DFT results

[HSE] triclinic ordered ZnAs₁.₂₅P₀.₇₅ (#1) (remark: doubtful: it includes the strain energy of another functional's geometry): alloy formation enthalpy from the Pna21 parent compounds ZnP₂ and ZnAs₂ = 18.82 meV per atom